Simulation summary

r2SCAN predicts that Ga8Ni3Zr3 (C2/m, monoclinic) has a plasma frequency of 2.70 eV, a rms Fermi velocity of 2.62 ×10⁵ m/s, a resistivity times mean free path of 20.4 ×10⁻¹⁶ Ω m², a lowest plasma frequency of 2.20 eV, a highest plasma frequency of 2.98 eV and a resistivity times mean free path along best axis of 17.7 ×10⁻¹⁶ Ω m².